With PBEsol, we obtain for Mn2Pd3Al in P4mm a D(E) averaged from about 0.2 eV below to about 0.2 eV above EF of 0.533 states/eV per atom, a spin polarization ratio near the Fermi energy of -11.48 % and a largest on-site spin moment of 3.630 μ_B. Calculations on Hf4CdC2As in P-6m2 with r²SCAN yield a D(E) averaged from about 0.2 eV below to about 0.2 eV above EF of 0.440 states/eV per atom.